Computed values

Compound, Space group, Functional, "abs. cross section per particle volume (small sphere in water, 400–700 nm) [μm²/μm³]", "abs. cross section per particle volume (small sphere in water, 700–1350 nm) [μm²/μm³]"
ScPd9Al2, "P4/mmm, tetragonal", r²SCAN, 13, 5.2
Er3Ir3Ga8, "Immm, orthorhombic", r²SCAN, 12, 5.7
Ca2CuGa7, "P-4m2, tetragonal", r²SCAN, 10, 5.5
SrAg6Sn6, Immm, r²SCAN, 12, 3.6
Zr4Ni2Al5, "P2/m, monoclinic", r²SCAN, 13, 4.9
SrRuGe, "P4/nmm, tetragonal", r²SCAN+rVV10, 17, 6.1
Mg3Au3Ga2, "C2/m, monoclinic", r²SCAN, 9.0, 1.8
ZrGeSi, "Cmcm, orthorhombic", r²SCAN, 10, 3.9
Mg2Co5AlB2, "P4/mbm, tetragonal", r²SCAN, 19, 6.8
Ni2Cu3Ga, Cmcm, r²SCAN, 19, 4.4
Zr5In, P-62m, r²SCAN, 14, 3.6
MgHfSb, "P4/nmm, tetragonal", r²SCAN, 7.5, 2.7